Computed values

Mg2PtAuGa [C2/c]; SG4; average volume per atom 17.9 A^3/atom
PtSSe [C2/m], (100) in-plane biaxial strain of +2.4%, no out-of-plane cell relaxation; r2SCAN+D3(BJ); mean nearest-neighbour distance 2.443 Å; minimum distance from Se to its nearest neighbors 2.516 Å; longest center-to-vertex distance in the Se coordination polyhedron 2.530 Å
Y3LuCo4 [Cm]; MS-B86bl (remark: doubtful: it includes the strain energy of another functional's geometry); E_mix (ref. YCo and LuCo, both Cmcm) 2.937 meV atom⁻¹
ZnIn4As4S [R3m]; GGA-PBEsol; Hill-averaged shear modulus GH 25.73 GPa; Young's modulus E in the Hill approximation 67.07 GPa; elastic modulus C11 95.48 GPa; elastic modulus C12 40.59 GPa; elastic modulus C13 33.32 GPa; elastic modulus C33 105.6 GPa